First-principles data

Crystal & System & Method & Remark & Result \\
\hline
bare β-Ga2O3(010) & Hf atom (bonded to 4 Cl, and to 2 O of the surface) of intact adsorbed HfCl4, coverage 0.73 per nm² & PBEsol ΔSCF on r²SCAN+rVV10 geometries & not checked against measurements; the surface is metastable, as it has a lower form; at best metastable, as a reacted form is lower; a bond of the surface opens; less sure for a transition metal in a compound & XPS chemical shift of Hf 4f7/2 vs. Hf bonded to 4 Cl in HfCl$_{4}$(g) -1.25 eV \\
RhH(CO)$_{3}$···N$_{2}$H$_{4}$ precursor complex on the gas-phase oxidative-addition pathway to RhH(NH$_{2}$)$_{2}$(CO)$_{3}$ & spin-zero state & PW6B95-D3(BJ)//ωB97X-D3(BJ) & not checked against measurements & relative enthalpy at 298 K (vs. separated reactants) -37.3 kJ/mol \\